We ran r²SCAN+rVV10 on a freestanding (0001)-oriented film of wurtzite GaN (P63mc, 6 cation layers thick) (NH₂⁻/H⁺ adsorbed on the positive/negative polar surface, 4 of each per 2×2 supercell of area 35 Å²) (remark: not checked against measurements; includes the effect of the field from its faces' net charge) and found that its excess normal force per unit width per face along the 6.37 Å cell edge (positive in tension) is 0.03 N/m, its half the slab's total excess 2D stress perpendicular to the 6.37 Å lattice vector (tensile positive) is -0.03 N/m and its magnitude of the excess stress σxy per face (x along the 6.37 Å cell edge) is 0.05 N/m.